First-principles data

1. C8H4F2O2 in C2/c: DD-r2SCANH+SOC theoretical smallest direct gap 7.304 eV
2. Li2CdSiS2Se2 in Cc: LDA (remark: doubtful: it includes the strain energy of another functional's geometry) energy relative to the ordered Fmm2 structure -2.201 meV/atom
3. Ti4MoRh3 in P4/mmm: rSCAN theoretical band gap 0.0 eV
4. anti-CdCl2-type Cs2O in R-3m, +3% biaxial strain in the (0001) plane, other dimensions held: r2SCAN+D3(BJ) (remark: without LO-TO splitting) highest Γ-point phonon frequency 260 cm⁻¹
5. Ga4Al3P2As5 in Imm2: PET-MAD-S 1.6 (machine-learned potential) softest optical mode frequency at q = 0 (negative if unstable) 51.36 cm⁻¹
6. Pt5NiPd4 in P4/mmm: PET-OMat-S (machine-learned potential) stiffness matrix element C44 70.22 GPa, Poisson's ratio from the Hill-averaged bulk and shear moduli 0.380, v_L (polycrystal) 4.134 km s⁻¹, shear sound speed (polycrystalline) 1.818 km s⁻¹, Debye characteristic temperature from elastic data 248.0 K
7. Fe4Ge in I4/m, parallel (FM) spin order: PBEsol density of states N(E) averaged over approximately E_F ± 0.4 eV 0.820 states/eV per atom, near-E_F spin polarization 3.54 %, maximum local spin moment 2.086 μB
8. pyrite-type SiN2, -2.4% [001] uniaxial strain: GFN1-xTB (tight binding) (remark: doubtful) harmonic mean of the directional hole effective masses 1.192 m₀
9. ordered Ga2SiTe0.5Se0.5 in I-4: HSE12 theoretical smallest direct gap 1.666 eV
10. MnNi2In3 in P4/mmm, under 4.5 GPa: PBEsol volume per atom 15 A^3/atom
11. C4H12F2CuN20 in P4nc: HSE06+D3(BJ) Voigt–Reuss–Hill shear modulus 15.89 GPa, Hill Young's modulus E_H 39.46 GPa, stiffness matrix element C11 63.72 GPa, stiffness matrix element C12 36.72 GPa, stiffness matrix element C13 12.01 GPa, stiffness matrix element C33 23.23 GPa
12. Co3Pt2Cu in C2/m: MACE-MPA-0 (machine-learned potential) Voigt–Reuss–Hill shear modulus 85.25 GPa, Hill Young's modulus E_H 224.4 GPa, Poisson's ratio from the Hill-averaged bulk and shear moduli 0.316, v_L (polycrystal) 4.861 km s⁻¹, shear sound speed (polycrystalline) 2.519 km s⁻¹, Debye characteristic temperature from elastic data 357.1 K
13. brannerite-type zinc metavanadate, under uniaxial strain of +2% in the [001] direction, other dimensions fixed: r²SCAN harmonic mean of the directional hole effective masses 1.290 m₀, total energy per atom referenced to zero strain 1.948 meV/atom, stress along the uniaxial loading direction (positive for tension) 3.166 GPa
14. C4H7BrINTe2 in Cc: HSE06 volume per atom 18 A^3/atom
15. Ti2Al3Co3 in R-3m, cell parameters taken from Ti2Al3Pt3: BEEF-vdW (remark: doubtful: the average over energy may be far from the value at the Fermi level itself, and can even change the other way) density of states N(E) averaged over approximately E_F ± 0.4 eV 1.031 states/eV per atom
16. ordered Ta0.5Nb0.5N in Pmm2, Pmm2 site ordering, fraction of unlike pairs = 25%: r²SCAN density of states N(E) averaged over approximately E_F ± 0.4 eV 0.122 states/eV per atom